First-principles data

Formula	Symmetry	System	Functional	Remark	Result
V_O near the interface of orthorhombic HfO2 with its (100) face on amorphous Al2O3	-	1.0 Å from interface 2 in a-Al2O3, coordinated by 2 Al and 1 Hf	DFT-HSE06	one site in one model; this method missed its lab check	isotropic Al-27 hyperfine coupling constant of the atom with the largest spin density, charge state +1 618.5 MHz
amorphous InGaO_x (In/Ga = 1/1)	-	O atom (bonded to 1 In and 2 Ga at 1.86 to 2.15 Å) (the higher in coupling of 2 such), defect-free, melt-quenched sample 6	LAK on r2SCAN geometries	such values missed their lab check; a learned potential made the glass	oxygen-17 quadrupolar coupling C_Q 4.86 MHz
water-induced Ge–Si bond scission in aqueous Ge(SiH3)(OH)2-SiH3 (a molecular model of SiGe)	-	microsolvated by 6 additional waters, in pure water, direct adduct-free channel	ωB97M-V/SMD//B3LYP-D4	this method missed its lab check	relative Gibbs energy of the pre-reactive complex (25 °C, separated reactants as zero) 12.3 kJ/mol; G_rel(TS1) for Ge-O formation, Ge-Si scission and H transfer (T = 25 °C, separated reactants = 0) 151.5 kJ/mol; Gibbs free energy of the intermediate (bond cleaved, new group on the central atom) relative to the separated reactants at 25 °C 143.2 kJ/mol; G(product complex) − G(separated reactants) at 25 °C -14.4 kJ/mol
Sr-doped polar orthorhombic HfO2 (Pca2₁) with Sr on 6.25% of cation sites and charge-compensating vacancies on 3.12% of O sites	-	(111) film with ε_xx = ε_yy = -2% in the film plane, one Hf30Sr2O62 SQS supercell, homogeneous reversal, former spacer layers carrying the polarization afterwards and former polar layers acting as spacers	DFT-r2SCAN	not checked against measurements	ΔE_sw (switching barrier) 73.5 meV per formula unit; energy difference between the reversed and initial states at fixed dopant positions 64.7 meV per formula unit; spontaneous polarisation along c, taken as half the switched charge 45.9 μC/cm²
GaAlAs2 in the P-4m2 structure with 1.56% substitution of As by S (3.4×10²⁰ cm⁻³)	-	ordered alloy phase, periodic dopants in the neutral charge state, undoped r2SCAN lattice vectors, spin-orbit effects omitted	TASK on r2SCAN geometries	the same calculation in HSE06 missed its lab check	calculated change in E_g with doping (host-like valence edge to host-like conduction edge) -0.027 eV
aqueous-phase [Te(HO2)2(OH)2(H2O)]	-	distorted square pyramidal, singlet, ligand bound by 2 O, protonated at O ×2; ligand, in any protonation state: peroxide	B3LYP-D4/C-PCM with no outer waters	-	length of the shortest bond between Te and the ligand's O 2.125 Å; longest tellurium–oxygen bond length to the ligand 2.131 Å; shortest Te–O(hydroxo) bond distance 1.967 Å; longest Te–OH bond length 1.974 Å; Te–OH₂ distance 2.787 Å
GaAs	-	C–Si complex (C_As–Si_Ga), lowest-energy configuration for each charge state	DFT-HSE06	-	minimum principal component of the elastic dipole tensor for q = 0 (positive = expansive) -16.2 eV; second-largest principal component of the elastic dipole tensor for charge state 0 (positive if the defect expands the lattice) -14.7 eV; elastic dipole tensor, max. principal value (q = 0, > 0 for expansion) -14.7 eV
CdMg3Te4	P-43m, cubic	Ni substitutional on Cd, chemically ordered alloy	DD-RSH-CAM	this method missed its lab check	most positive stable charge state 0.00 e; lowest value of q among the stable charge states -1 e
beta-Si3N4	-	Cd substitutional on Si	DFT-HSE06	a charge may not be stable; a further charge may be stable	most positive stable charge state 1 e
gaseous HfF3(NMe2)	-	name: (dimethylamido)trifluorohafnium	G0W0@ωB97X-D3(BJ)//ωB97X-D3(BJ)	not checked against measurements	vertical ionization energy from occupied level 1 (counted from the HOMO, degenerate levels as one) 9.4 eV; vertical ionization energy from occupied level 2 (counted from the HOMO, degenerate levels as one) 12.2 eV; vertical ionization energy from occupied level 3 (counted from the HOMO, degenerate levels as one) 13.8 eV; vertical ionization energy from occupied level 4 (counted from the HOMO, degenerate levels as one) 14.5 eV; vertical ionization energy from occupied level 5 (counted from the HOMO, degenerate levels as one) 14.6 eV; vertical ionization energy from occupied level 6 (counted from the HOMO, degenerate levels as one) 15.1 eV
the reaction H2* → 2 H* on Ru/Si-terminated CsCl-type RuSi(110) precovered with 14.4 H per nm²	-	0.97 nm² cell	harmonic transition-state theory on optB88-vdW//rev-vdW-DF2	the same calculation in rev-vdW-DF2 missed its lab check on clean surfaces' barriers; getting through the layer probably has a higher barrier	log10 k_fwd (s⁻¹) at 200 °C 7.8; log10 k_fwd (s⁻¹) at 300 °C 8.2; log10 k_fwd (s⁻¹) at 400 °C 8.4; 300 °C reverse rate constant per site at unit coverages, log10(k/s⁻¹) 12.6; log10 of the reactive sticking probability at 300 °C, assuming no blocking by the layer -3.3
one F atom on free-standing graphene with a Stone-Wales defect	-	-	r2SCAN+rVV10	r2SCAN+rVV10 missed the one such barrier measured; bonds of the sheet break open	energy of the penetration transition state with respect to the isolated atom 3.13 eV; transition-state energy for passing through the sheet, relative to ½ F2 3.97 eV; penetration TS energy referenced to an adatom on the defect-free sheet 4.64 eV